Crystal	Space group	Method	Formation energy [eV/atom]
Sn2NaKCl6	No. 146	DFT (PBEsol)	-1.4